First-principles data

At the HSE06 level, F9 Mo1 Sn3 (Cc, monoclinic) shows a sizes of the largest moments within atomic spheres (Mo) of 1.76 μB.

According to HSE06, C6H20CoN2O12 (P-1, triclinic) has a sizes of the largest moments within atomic spheres (Co) of 2.63 μB.

At the HSE06 level, Pb2CrF7 (P21/c) shows a sizes of the largest moments within atomic spheres (Cr) of 2.41 μB.

According to HSE06, Ag2 F8 Pd1 Tl1 (Cmmm, orthorhombic) has a sizes of the largest moments within atomic spheres (Pd) of 0.67 μB.

According to HSE06, langbeinite-type Rb2Mn2(SO4)3 has a sizes of the largest moments within atomic spheres (Mn) of 4.31 μB.

At the HSE06 level, Ga1 O6 Pd1 Rh1 (P4_2nm, tetragonal) shows a sizes of the largest moments within atomic spheres (Rh) of 0.87 μB and a sizes of the largest moments within atomic spheres (O) of 0.14 μB.

At the HSE06 level, Ac6 Li1 S14 Si2 (P3, trigonal) shows a sizes of the largest moments within atomic spheres (S) of 0.14 μB.

At the HSE06 level, Fe1 O13 Pb4 Sb3 (R3m, rhombohedral) shows a sizes of the largest moments within atomic spheres (Fe) of 4.09 μB.

According to HSE06, F8 Sn2 Tl1 V1 (P-1, triclinic) has a sizes of the largest moments within atomic spheres (V) of 1.54 μB.

According to HSE06, I9 Nb6 S1 (P-1, triclinic) has a sizes of the largest moments within atomic spheres (Nb) of 0.64 μB.

According to HSE06, O4 Pd1 V1 (I4_1md, tetragonal) has a sizes of the largest moments within atomic spheres (V) of 0.77 μB.

At the HSE06 level, TlCu2O2 (Imma) shows a sizes of the largest moments within atomic spheres (Cu) of 0.69 μB and a sizes of the largest moments within atomic spheres (O) of 0.14 μB.